Task: estimate the DD-PBE0 on r²SCAN geometries result for an added Ru atom in a-LaAlO3 (charge +2, Fermi level at mid-gap, mean over cells' lowest sites) (remark: not checked against measurements; a learned potential made the glass).
Answer: solution energy relative to an isolated Ru atom -3.32 eV

Task: estimate the r²SCAN result for the SISF on (111) in scandium trialuminide in Pm-3m (with a shift of 1/3[-1-12], under 3% tensile strain along the plane's normal, counting the work against that constant stress) (remark: rough).
Answer: excess volume per unit fault area, ΔV/A -0.03 Å

Task: estimate the r²SCAN with spin–orbit coupling + Boltzmann transport with a constant relaxation time result for Hf5NiSb3 in P6_3/mcm (r2SCAN structure) (remark: the same calculation in r2SCAN missed its lab check on Hall coefficients for a constant mean free path; the mean Hall coefficient's sign depends on the scattering that is assumed; so anisotropic that a polycrystal's value can lie far from the mean).
Answer: ordinary RH (B ∥ a, B → 0, 295 K) 1.02 ×10⁻¹⁰ m³/C, ordinary weak-field Hall coefficient at 295 K with the field along the c axis (negative for electron-like carriers) -7.36 ×10⁻¹⁰ m³/C and direction-averaged ordinary low-field Hall coefficient RH at 295 K (negative for electrons) -1.77 ×10⁻¹⁰ m³/C

Q: What does rev-vdW-DF2 give for Rh(Me-amd)(CO)2 adsorbed on Rh(111) precovered with 23.5 B per nm² (1.57 nm² cell, Me-amd: N,N'-dimethylacetamidinate) (remark: the surface itself rearranges; an adsorbed state may be short-lived; the layer has a lower arrangement that the search missed; the search may have missed a lower arrangement of the layer)?
A: The longest carbon-nitrogen bond length in the adsorbate is 1.47 Å, the C–C bond length in the adsorbate is 1.50 Å, the longest rhodium-carbon bond length in the adsorbate is 2.15 Å and the longest carbon-oxygen bond length in the adsorbate is 1.38 Å.

Task: estimate the r²SCAN ΔSCF result for an O atom (neighbours Ga at 1.89 Å (which has 4 O), Ga at 1.91 Å (4 O), Ga at 1.98 Å (4 O); 1.68 Å from the defect) at an O vacancy (charge +2; the missing O was bonded to 1 In and 2 Ga; nearest metals Ga at 1.6 Å, Ga at 2.1 Å, In at 2.3 Å, In at 3.3 Å and Zn at 3.6 Å) in non-crystalline InGaZnO4 formed by cooling at 270 kelvin per picosecond (remark: not checked against measurements; a learned potential made the glass; includes a lasting rearrangement of the glass; without the cell's charged background, about 0.2 eV higher per unit of positive charge).
Answer: O 1s BE shift vs. mean O BE of the defect-free film 1.12 eV

Task: estimate the r²SCAN result for P incorporated on the Ge sublattice (P(Ge)) in zincblende GeSi.
Answer: no. of unpaired e⁻ (charge +1) 0.0, no. of unpaired e⁻ (charge 0) 1 and P site-projected magnetic moment inside the PAW augmentation sphere, defect charge 0 0.05 μB

Task: estimate the r²SCAN-D4//ωB97X-D3(BJ) result for the gas-phase DEA channel GaBr3(CO) + e⁻ → GaBr3⁻ + CO (remark: not checked against measurements).
Answer: 0 K thermochemical limit for the reaction -1.82 eV

Q: What does B3LYP-D4/C-PCM give for the second transition state in the aqueous cleavage of the Si-Si bond of SiF3-SiH3 (a cluster model of silicon) by F⁻ (3 further explicit waters, etchant at 1 mol/L, associative path; at this point: Si-O forms)?
A: The interatomic distance r(Si-Si) for the bond to the departing group is 2.357 Å, the imaginary frequency magnitude is 66 1/cm, the Si-O distance (forming bond) is 2.647 Å and the attack angle relative to the bond to the leaving group is 80 degrees.

Task: estimate the HSE06 result for O-site Cl in amorphous In-Zn mixed oxide ([In]:[Zn] = 2:1) (at an O site originally bonded to In at 2.11 Å, In at 2.14 Å, In at 2.16 Å, Zn at 2.39 Å) (remark: a learned potential made the glass; not checked against measurements; one site in one model).
Answer: energy of the oxygen vacancy filling reaction with half a molecule of Cl2 (defect charge 0 unfilled and +1 filled, Fermi level at the conduction band minimum, negative if favoured) -2.26 eV and energy of the oxygen vacancy filling reaction with half a molecule of Cl2 (defect charge +2 unfilled and +1 filled, Fermi level at the conduction band minimum, negative if favoured) -0.29 eV

Q: What does HSE06 give for Al in an interstitial position (Al(i)) in ζ-niobia (with the pure elements as reservoirs) (remark: a lower state may be missing; not checked against measurements)?
A: The defect formation energy with EF halfway between the VBM and CBM is -6.77 eV, the defect charge state q (EF at midgap) is 3 e, the formation energy in the +3 charge state with the Fermi level at the valence band maximum is -13.03 eV and the formation energy in the +2 charge state with the Fermi level at the valence band maximum is -9.40 eV.

Task: estimate the r²SCAN-D4/SMD//B3LYP-D4 result for the wet-etch step in which HF(aq) with HCl(aq) cleaves the Si-Si bond of SiH2(SiH3)-SiH3 (cluster model of Si) (3 further explicit waters, etchant at 1 mol/L, its parts already together, direct path with no adduct) (remark: this method missed its lab check).
Answer: ΔG‡(25 °C, largest rise from reactants or any earlier minimum) 133.1 kJ/mol and base-10 logarithm of the per-bond Eyring rate in s⁻¹ at 25 °C and a pre-associated etchant concentration of 1 mol L⁻¹ -10.5

Q: What does RPBE + Boltzmann transport with electron-phonon scattering give for Ti2Cd in I4/mmm (remark: the same calculation in r2SCAN missed its lab check on Hall coefficients for a constant mean free path)?
A: The ordinary RH (B ∥ a, B → 0, 295 K) is 12.5 ×10⁻¹⁰ m³/C, the ordinary weak-field Hall coefficient at 295 K with the field along the c axis (negative for electron-like carriers) is 4.14 ×10⁻¹⁰ m³/C, the direction-averaged ordinary low-field Hall coefficient RH at 295 K (negative for electrons) is 9.72 ×10⁻¹⁰ m³/C and the phonon-limited Hall mobility at 295 K from direction-averaged transport coefficients is 23 cm²/Vs.